DFT results

formula	space group	theory	remark	energy of mixing from LiSrAs and LiSrP in the Pnma structure [meV/atom]
ordered LiSrAs<sub>0.5</sub>P<sub>0.5</sub>	Pmc2<sub>1</sub>	hybrid DFT (HSE06)	doubtful: it includes the strain energy of another functional's geometry	3.125
Li4Sr4AsP3	Pm	hybrid DFT (HSE06)	doubtful: it includes the strain energy of another functional's geometry	2.117